DFT results

- α-cristobalite SiO2(101) with 4.9 single silanols per nm², reaction O-SiH(NMe2)2* + tBuOH → O-SiH(NMe2)(OtBu)* + HNMe2 (co-reactant's ligand exchange; following O-H* + SiH(NMe2)3 → O-SiH(NMe2)2* + HNMe2; the grafted Si is bonded to one O of the surface), 1.63 nm² cell: r2SCAN+rVV10 slab HOMO energy vs. vacuum before reaction -5.45 eV, lowest unoccupied energy level of the starting slab with respect to vacuum -1.02 eV, E_HOMO (slab, vs. vacuum, after reaction, any gas product removed) -5.41 eV, slab LUMO energy relative to vacuum after the reaction step (any gaseous product removed) -1.06 eV